Ag2AcScSe4 [P2/m, monoclinic] by DFT (r2SCAN) => ΔEf -1.29 eV/atom
CaAuAs [P63mc, hexagonal] by DFT (PBEsol) => ΔEf -0.88 eV/atom
Pd4Te7Se [P3m1, trigonal] by mBEEF => ΔEf -0.41 eV/atom
CaPdH6 [R-3m, rhombohedral] by PBEsol+SOC => ΔEf -0.28 eV/atom
SrAg5Zn [I-4m2, tetragonal] by DFT (r2SCAN) => ΔEf -0.14 eV/atom
Y3PtAl3Sn2 [P-62m] by MS-B86bl => ΔEf -0.86 eV/atom
Ag2CdTiS2Te2 [Fmm2, orthorhombic] by DFT (r2SCAN) => ΔEf -0.59 eV/atom
MgScPt [Cmcm, orthorhombic] by DFT (PBEsol) => ΔEf -0.86 eV/atom
Cu2Ga2Se3Te [C2, monoclinic] by r2SCAN+D3(BJ) (remark: doubtful: it includes the strain energy of another functional's geometry) => ΔEf -0.49 eV/atom
Ca8N2Sb2TeSe [Amm2, orthorhombic] by DFT (r2SCAN) => ΔEf -1.48 eV/atom
ZrMoN2 [Amm2] by optB86b-vdW (remark: doubtful: it includes the strain energy of another functional's geometry) => ΔEf -1.17 eV/atom
Ag4In3SnSb4 [Pm] by DFT (PBEsol) => ΔEf 0.03 eV/atom
TaVB4 [Immm] by DFT (PBEsol) => ΔEf -0.74 eV/atom
LuZrTi4Co6 [I4/mmm, tetragonal] by DFT (PBEsol) => ΔEf -0.36 eV/atom
Ta2SiC [Immm, orthorhombic] by DFT (LDA) (remark: doubtful: it includes the strain energy of another functional's geometry) => ΔEf -0.19 eV/atom
La4N3 [I4/mmm, tetragonal] by optB88-vdW (remark: doubtful: it includes the strain energy of another functional's geometry) => ΔEf -1.30 eV/atom
Ba2AuAs [Fm-3m, cubic] by hybrid DFT (HSE06) => ΔEf -1.04 eV/atom
PbGe5 [P-4m2, tetragonal] by r2SCAN+rVV10 => ΔEf 0.14 eV/atom
HfZrTiSe6 [P3m1, trigonal] by r2SCAN+rVV10 (remark: doubtful: it includes the strain energy of another functional's geometry) => ΔEf -1.46 eV/atom
YCoIn5 [P4/mmm] by DFT (PBEsol) => ΔEf -0.31 eV/atom
Sn2Se3 [R-3m, rhombohedral] by SCAN (remark: doubtful: it includes the strain energy of another functional's geometry) => ΔEf -0.35 eV/atom
MnRuRhGe [F-43m, cubic] by vdW-DF2 => ΔEf -0.17 eV/atom
ScRhNiHg [F-43m] by PET-OMat-S (machine-learned potential) => ΔEf -0.37 eV/atom
Ca2ZnCd3Ga2Al2 [C2] by DFT (r2SCAN) => ΔEf -0.31 eV/atom
La2Ag3NiAl2 [P3m1, trigonal] by r2SCAN+rVV10 (remark: doubtful: it includes the strain energy of another functional's geometry) => ΔEf -0.31 eV/atom
SrScZn2Ga2 [P-3m1, trigonal] by DFT (r2SCAN) => ΔEf -0.55 eV/atom
HfSnS3Te [P3m1] by PET-MAD-S 1.6 (machine-learned potential) (remark: doubtful: it includes the strain energy of another functional's geometry) => ΔEf -1.02 eV/atom
CsScSe2 [P-3m1, trigonal] by DFT (r2SCAN) => ΔEf -1.82 eV/atom
BaSrLa4Mg2O10 [I422, tetragonal] by SevenNet-l3i5+D3(BJ) (machine-learned potential) => ΔEf -3.14 eV/atom
Mn3FeRu2Ni3Ga3 [Imm2, orthorhombic] by PET-OMat-S (machine-learned potential) => ΔEf -0.22 eV/atom
YAuSi [P-62m, hexagonal] by hybrid DFT (HSE06) => ΔEf -0.87 eV/atom
Sn2Ge2RuP4 [P1, triclinic] by DFT (r2SCAN) => ΔEf -0.18 eV/atom